Calculated properties

1. one Co interstitial in carbon-doped oxide (SiCOH) with a methyl-to-Si ratio of 1/3, charge +1, mean over cells' lowest sites: r2SCAN (remark: the glass is a bond-switching model) Bader charge on the Co atom 0.82 e, total magnetic moment 2 Bohr magnetons
2. ZrC [Fm-3m], Co migration by the interstitial mechanism: r2SCAN QTAIM (Bader) net atomic charge of Co at the saddle point -0.05 e, local magnetic moment on Co in the transition state 0.91 Bohr magnetons, relaxation volume ΔV_rel at the transition state 16.4 Å3, closest Co-C contact in the saddle-point configuration 1.82 angstrom, closest Co-Zr contact in the saddle-point configuration 2.14 angstrom
3. adsorbate-free Co (0001) facet, surface Co atom (bonded to 9 Co, and to B and Cl of the adsorbate; 0.1 Å above the adsorbate-free surface's top heavy atom; one of 3 alike) beside the adsorbed product of the step BCl3 → BCl2* + Cl*, coverage 1.19 per nm²: r2SCAN on r2SCAN+rVV10 geometries (remark: the product may have lower forms) ground-state QTAIM charge of Co 0.07 e, QTAIM charge of Co in the presence of the core hole, including the hole's charge -0.03 e, local spin magnetic moment on Co in the ground state 1.66 Bohr magnetons, spin magnetic moment localised on the cobalt site with the core-level vacancy present 0.39 Bohr magnetons, CLS_max − CLS_min for Co 2p3/2 over like atoms (initial state) 0.19 eV
4. tetragonal N1 W2 [No. 141], Co_i: r2SCAN Bader charge on Co -0.89 e, magnetic moment on the Co atom 0 Bohr magnetons, trace of the relaxation volume tensor 14.6 Å3, nearest Co–W separation 2.16 angstrom